Q: What does r²SCAN give for La3Ir4Ga7 (C2/m)?
A: The product of resistivity and electron mean free path along the least favourable axis is 41.9 ×10⁻¹⁶ Ω m².

Q: What does r2SCAN+rVV10 give for (H<sub>3</sub>O)CF<sub>3</sub>SO<sub>3</sub> (P2<sub>1</sub>/c)?
A: The energy spacing of the two uppermost valence bands is 0.00 eV.